Simulation summary

We ran r²SCAN on r²SCAN+rVV10 geometries on an O atom (bonded to C, and to Al of the surface; one of 2 alike) of intact adsorbed CO2 on bare NiAl(110) (coverage 1.08 per nm²) (remark: at best metastable, as a reacted form is lower) and found that its O Bader charge (ground state) is -1.33 e, its final-state Bader charge of O, including the core-hole charge is -0.83 e and its change in adsorbate Bader electron population from the ground state to the core-hole state (overestimates electron transfer) is 0.64.

When a 4-layer stack of H-MoTe2 in AbA BcB AbA BcB stacking (site letters run upward, cations lowercase and anions uppercase, external field D/ε0 measured along the upward surface normal, nuclei fixed) is calculated with HSE06 on r²SCAN+rVV10 geometries (remark: not checked against measurements), the calculated E_CBM − E_VBM at -2 V/nm is 1.029 eV, the calculated E_CBM − E_VBM at 0 V/nm is 1.368 eV and the calculated E_CBM − E_VBM at 2 V/nm is 0.929 eV.

We ran rev-vdW-DF2 on r²SCAN+rVV10 geometries on the reaction Si-C + HF → Si-F + H-C of one molecule with one Si-C bond in amorphous SiOC (9 at.% C, no H, modeled as Si42C10O64) (Si–C 1.89 Å, one bond taken as typical, target Si linked to 2 O and 2 C, outgoing C linked to 4 Si at 84°/103°/112° to the bond) (remark: barely checked against measurements; the glass is a bond-switching model; probably about 0.2 eV too low, to judge by coupled cluster on molecules) and found that its energy of the transition state with respect to the separated reactants (free molecule and glass) is 2.26 eV and its activation energy relative to the molecule's lowest-energy state next to the bond is 2.02 eV.

We ran r²SCAN+rVV10 on OH adsorbed on aminated monoclinic HfO2(001), with 3.8 bridging NH2 and 3.8 bridging OH per nm² (molecular adsorption, coverage 0.95 nm⁻²) (remark: the surface is metastable, as it has a lower form) and found that its net Bader charge of the adsorbate is -0.51 e, its vacuum level shift ΔE_vac due to adsorption is -0.01 eV and its modulus of the adsorbate's Hirshfeld-projected spin magnetic moment is 0.32 μB.

We ran transition-state theory on r²SCAN+rVV10 on the reaction O-H* + Si(nBu)(OH)3 → O-Si(nBu)(OH)2* + H2O (Si(nBu)(OH)3 = butyltrihydroxysilane) on a-SiO2 (4.1 OH/nm²) (1.45 nm² slab cell, gas phase at 10 Pa) (remark: this method missed its lab check on sticking probabilities; one patch of a glass that a learned potential made; the slab has a lower form; with estimated vibrations) and found that its log₁₀ of the net reaction rate per surface site (s⁻¹) at 150 °C, side reactions ignored is -2.1, its log₁₀ of the net reaction rate per surface site (s⁻¹) at 250 °C, side reactions ignored is -2.4, its log₁₀ of the net reaction rate per surface site (s⁻¹) at 350 °C, side reactions ignored is -2.6 and its log₁₀ of the net reaction rate per surface site (s⁻¹) at 450 °C, side reactions ignored is -2.8.

We ran scalar-relativistic r²SCAN on an isolated pair of neutral As and Bi atoms (lowest electronic state found, spin-unrestricted) (remark: spin-contaminated, so the true ground state's may differ) and found that its 2M_S at R = 0.5 Å is 2.

We ran r2SCAN on the 11 O atoms (those within 4 Å of the defect) at an O vacancy (charge 0; the missing O was bonded to 1 Ga and 3 Zn; nearest metals Ga at 1.6 Å, Zn at 1.7 Å, Zn at 2.5 Å, Zn at 2.6 Å and Zn at 3.7 Å) in low-density a-InGaZnO4 model with ρ = 5.24 g·cm⁻³ (remark: not checked against measurements; a learned potential made the glass) and found that its mean initial-state chemical shift in O 1s binding energy with respect to the same sites in the defect-free host is 0.02 eV.

We ran RPBE//rev-vdW-DF2 on MoNF3(ad) → MoF3(ad) + N(ad) on β-Mo2N(001) (Mo/N-terminated) (remark: this method puts whole depositions too far uphill) and found that its surface reaction energy ΔE, each adsorbate in its own cell is 0.56 eV.

We ran r2SCAN on wolfram (Im-3m, No. 229) (under uniaxial tension along [211], all other stress components relaxed) and found that its lowest phonon frequency at 15% tensile strain (small-supercell wavevectors, translational modes excluded, negative if imaginary) is 2.24 THz.

We ran r²SCAN+rVV10 on an S atom (bonded to 2 O, and to 2 Rh of the surface) of intact adsorbed SO2 on bare Rh(111) (coverage 1.01 per nm²) and found that its shortest S–O bond length is 1.45 Å, its distance from S to its farthest bonded O neighbor is 1.53 Å, its smallest r(S–Rh) to a substrate atom is 2.22 Å, its d_max(S–Rh) to the surface is 2.23 Å and its height along the surface normal, measured from the adsorbate-free slab's topmost heavy atom is 1.8 Å.

When [Sn(OH)6]2- + H3PO4 = [Sn(HPO4)(OH)4(H2O)]2- + H2O (aqueous) (ligand, in any protonation state: phosphate) is calculated with ωB97M-V/C-PCM//B3LYP-D4 with no outer waters (remark: not checked against measurements, and ωB97M-V/SMD's mean absolute error on binding constants is 8.1 log units), the log10(K_eq) at T = 25 °C is 20.6.

When LaNi2Si2 (I4/mmm, No. 139) (r2SCAN-optimized geometry) is calculated with r2SCAN, the areal ballistic conductance for transport normal to the (001) plane is 0.633 ×10¹⁵ S/m², the areal ballistic conductance for transport normal to the (100) plane is 0.621 ×10¹⁵ S/m², the areal ballistic conductance for transport normal to the (110) plane is 0.590 ×10¹⁵ S/m², the areal ballistic conductance for transport normal to the (101) plane is 0.663 ×10¹⁵ S/m² and the areal ballistic conductance for transport normal to the (111) plane is 0.621 ×10¹⁵ S/m².

When Zn on As's site in As2Se3 (C2/m) (on the 4i site with 6 Se neighbours at a mean 2.68 Å, with the pure elements as reservoirs) is calculated with r²SCAN+rVV10 with HSE06 band edges (remark: not checked against measurements), the energy of defect formation with the Fermi level at the gap centre is -0.96 eV and the energetically most favorable charge state, Fermi level halfway between VBM and CBM is -1 e.

When gaseous CoCl2(NH3)⁺ (quintet, cation of: amminedichlorocobalt) is calculated with B2GP-PLYP-D3(BJ)//ωB97X-D3(BJ) (remark: the triplet is spin-contaminated, so the true gap may differ much), the electronic energy of the triplet state with respect to the quintet state is 0.55 eV.

When wz-AlN with Sc on 25% of all cation sites, ordered into alternate cation layers along c (Al36Sc12N48 periodic cell, no epitaxial constraint, relaxed lattice) is calculated with PBEsol, the lattice constant a is 3.219 Å and the unit-cell edge c is 5.038 Å.

When a Si atom (bonded to 3 O at 1.63 to 1.64 Å and 1 Si at 2.38 Å; 1.4 Å from the defect's centre; 2.4 Å into the amorphous SiO2 from the interface) at an O vacancy (charge 0; 2.2 Å into the amorphous SiO2 from the interface) in a stack of SiO2-covered Si(111) is calculated with PBEsol ΔSCF on HSE06 geometries (remark: atoms' shifts narrowly missed their lab check; one small model of the interface; the frozen core made Si's shifts 12% too large in test molecules; includes this model's interface dipole), the Si 2p core-level shift relative to the mean binding energy inside defect-free Si is 2.61 eV, the Si 2p initial-state shift with respect to the average binding energy in the interior of the silicon without the defect is 1.03 eV and the contribution of final-state effects to ΔE_B(Si 2p), measured from the mean E_B inside the Si without the defect is 1.58 eV.

We ran transition-state theory on PBEsol with r²SCAN+rVV10's prefactor on a single Mo adatom on Al(111) (remark: the same calculation in r2SCAN+rVV10 missed its lab check on barriers; functionals disagree on its spin; the prefactor is assumed, and may be tenfold off) and found that its adatom-surface atom exchange rate per path at 25 °C is 5.2e+10 s⁻¹ and its adatom-surface atom exchange rate per path at 100 °C is 1.2e+11 s⁻¹.

We ran PBE0-D3(BJ)//ωB97X-D3(BJ) on the gas-phase dissociative ionization e⁻ + Mo(NtBu)(NMe2)2 → Mo(NtBu)(NMe2) + NMe2⁺ + 2 e⁻ (remark: not checked against measurements; a ground state's spin is unsure; the ion is taken intact, though it has a lower isomer) and found that its 0 K thermochemical threshold energy is 11.55 eV.

We ran harmonic transition-state theory on optB88-vdW//rev-vdW-DF2 on the decomposition of a surface-bound C6 chain to 2 CCC adsorbates on the (0001) surface of ruthenium (chain-C6: a chain of bare carbon atoms) (remark: the same calculation in rev-vdW-DF2 missed its lab check on barriers) and found that its lg(k_fwd/s⁻¹) at 200 °C is -0.7, its lg(k_fwd/s⁻¹) at 300 °C is 1.5, its lg(k_fwd/s⁻¹) at 400 °C is 3.1 and its log10 of the site-normalized backward rate constant in s⁻¹ at unit coverages, 300 °C is -1.0.

We ran HSE06 on the (V_O + H_i) complex in hafnium zirconate (Pc, No. 7) (polar orthorhombic phase, Hf and Zr in alternate (001) planes, charge -2, spin 1/2, on the O site with 1 Hf and 2 Zr at a mean 2.11 Å, about C1 symmetry, nucleus: Hf with 1 H at 2.02 Å and 6 O at 2.03 to 2.19 Å, 3.7 Å from the atom with the most spin) (remark: hardly checked against measurements for such a metal; the isotropic part lacks core polarization) and found that its A_iso(¹⁷⁷Hf) is 16.0 MHz and its ¹⁷⁷Hf dipolar HFC A_dip (A∥ = A_iso + 2A_dip) is 1.47 MHz.

When a pair of neutral B and Al atoms in vacuum (head-on impact, CM-frame energies, lowest electronic state obtained) is calculated with scalar-relativistic ωB97M-V (remark: not checked against measurements), the closest-approach distance at 1000 eV is 0.2589 Å and the closest-approach distance at 3000 eV is 0.1388 Å.

When the I–vacancy complex in iridium (Fm-3m, No. 225) (equilibrated vacancies, P_HI = P_H2 = 1 bar, provided no compound phase forms) is calculated with r2SCAN (remark: not checked against measurements), the log₁₀ solubility of I (I/host atomic ratio) at 100 °C is -71.9, the log₁₀ solubility of I (I/host atomic ratio) at 400 °C is -42.0 and the log₁₀ solubility of I (I/host atomic ratio) at 800 °C is -28.0.

We ran r²SCAN+rVV10 on the reaction N-H* + Hf(NMe2)4 → N-Hf(NMe2)3* + HNMe2 (Hf(NMe2)4 = tetrakis(dimethylamido)hafnium) at a full inhibitor layer of benzotriazole (bound by benzotriazole + NH2* → C6H4N3* + NH3; 3.4 per nm²) on amorphous Si3N4 with 4.3×10¹⁴ cm⁻² NH2 and 4.3×10¹⁴ cm⁻² NH (1.16 nm² of surface per supercell) (remark: not checked against measurements; from a constrained structure, not a true saddle; its edge-sharing tetrahedra may be unusually reactive; one patch of a glass that a learned potential made; the slab has a lower form) and found that its TS energy relative to separated reactants is 3.29 eV, its activation energy E_a referenced to the adsorbed state is 4.03 eV and its inhibitor-induced shift in transition-state energy (inhibited minus uninhibited surface, each at its best site) is 4.21 eV.

When the product-side complex on the gas-phase ligand-exchange pathway from SiH2Cl2 + Al(CH3)3 to SiHCl2CH3 + AlH(CH3)2 (S = 0) is calculated with PBE0-D3(BJ)//ωB97X-D3(BJ) (remark: not checked against measurements), the H(298 K) − ΣH(free reactants, 298 K) is -51.2 kJ/mol.

When 1T-PtSe2 (monolayer, free-standing), defect: Bi adatom is calculated with HSE06 (remark: depends on the cell's size; a hybrid suits the metal reservoir poorly; not checked against measurements), the formation energy in the neutral charge state (μ_Bi from bulk Bi) is 1.60 eV.

When the (Bi_Ge + V_Ge) complex in germanium-I (spin-polarized, total moment 1 μB at charge state -2 and 0 μB at charge state -3) is calculated with HSE06 (remark: depends on the cell's size), the (-3/-2) thermodynamic transition level above the valence band edge is 0.58 eV and the (-3/-2) thermodynamic transition level below the conduction band edge is 0.22 eV.

When the gas-phase ion-pair formation e⁻ + ZrCpH → ZrCp⁺ + H⁻ + e⁻ is calculated with r²SCAN-D4//ωB97X-D3(BJ) (remark: not checked against measurements), the 0 K thermochemical threshold energy is 7.87 eV.

When a Ti atom (bonded to 4 N, and to O of the surface) of intact adsorbed Ti(NMe2)4 on clean MgO(100) (coverage = 0.71/nm2) is calculated with r²SCAN ΔSCF on r²SCAN+rVV10 geometries (remark: its lab check passed, but had no case like this; its calibration, in a metal, may not carry over; less sure for a transition metal in a compound), the Ti 2p3/2 XPS binding energy referred to the vacuum level of the surface before adsorption and calibrated to a single measured peak is 460.69 eV.

When HfO2 with the monoclinic P21/c structure and dual cation substitution by Si (3.12%) and Sn (3.12%) (0 GPa, Hf30SiSnO64 quasirandom supercell, single configuration) is calculated with LDA, the average clamped static dielectric constant is 17.7, the lowest principal low-frequency permittivity at constant strain, electronic plus ionic is 14.7, the second-largest principal static permittivity at constant strain is 17.9 and the largest principal low-frequency dielectric constant, clamped (fixed strain) is 20.5.

When a Sn_W center in 2H-tungsten(IV) sulfide is calculated with HSE06, the lowest stable defect charge state is -2 e.

We ran scalar-relativistic LDA on an isolated pair of neutral H and Sb atoms (lowest electronic state found, relative to the separate atoms) (remark: not checked against measurements) and found that its interaction energy ΔE_int at 0.05 Å is 9520.4 eV, its interaction energy ΔE_int at 0.07 Å is 5942.5 eV, its interaction energy ΔE_int at 0.1 Å is 3450.5 eV, its interaction energy ΔE_int at 0.125 Å is 2385.5 eV, its interaction energy ΔE_int at 0.15 Å is 1739.7 eV and its interaction energy ΔE_int at 0.2 Å is 1036.8 eV.

When C on As's site in zinc-blende GaAs (F-43m) is calculated with HSE06, the shortest C–Ga bond length, q = -1 is 2.06 Å and the distance of the C atom from the lattice site, charge -1 is 0.02 Å.